Compound  System  Method  Remark  Principal ¹¹B hyperfine value (smallest in size) [MHz]  Principal ¹¹B hyperfine value (middle in size) [MHz]  Principal ¹¹B hyperfine value (largest in size) [MHz]  Core-polarization part of the isotropic ¹¹B hyperfine coupling [MHz]
c-boron nitride  pair made of N-site C and N-site C, charge +1, spin 1/2, about C2v symmetry, nucleus: B with 3 N at 1.56 to 1.57 Å and 1 C at 1.57 Å, 1.57 Å from the atom with the most spin, mean of 4 alike  HSE06  in a test radical the isotropic part was over 25% off the all-electron value  -5.42  -7.95  -9.72  -0.34